Simulation summary

crystal, case, functional, remark, result
amorphous SiO₂ surface bearing 4.1 OH groups per nm², "reaction O-H* + O-VO(OiPr)2* → (O)2VO(OiPr)* + iPrOH (later ligand exchange; following O-H* + VO(OiPr)3 → O-VO(OiPr)2* + iPrOH; the grafted V is bonded to one O of the surface), 1.45 nm² surface cell", ωB97M-V//r2SCAN+rVV10, r2SCAN+rVV10 missed its lab check on barriers; one patch of a glass that a learned potential made, "activation energy 0.87 eV; Eb,rev referenced to the adsorbed products 0.36 eV; overall kinetic barrier for reaction and desorption (largest cumulative climb between any state and a later one) 1.14 eV"
Ge(100)-(2×1):F with one F on each dimer atom, "etch step (*Ge)GeF3 + Br(g) → *Ge• + GeBrF3(g) (Br• breaking the last Ge-Ge back bond; once the site has reacted with 2 F2), 1.28 nm² surface cell", HSE06-D3(BJ)//r2SCAN+rVV10, this method missed its lab check on barriers; a barrierless path may exist; any barrier to the etchant's arrival is left out; its electronic state is in doubt; semilocal DFT tends to lower or remove radicals' barriers; the saddle covers only a later part of the step, transition-state energy relative to the initial state of the path -0.07 eV
"bare silicon (111) surface, 2×2 adatom–rest-atom reconstruction", "etch step PF3(g) → F (on 1 Si) + PF2 (on 1 Si), with the surface's Si-Si and Si-Si parted, and Si-Si formed (PF3 breaking its P-F bond), 1.54 nm² surface cell", rev-vdW-DF2//r2SCAN+rVV10, not checked against measurements; a lower path may exist, "forward activation barrier starting from the adsorbed reactant 0.85 eV; apparent activation barrier relative to the separated reactants 0.53 eV; reverse activation barrier, Ea,rev 2.22 eV; largest cumulative energy rise between any state and a later one on the reaction pathway 0.85 eV"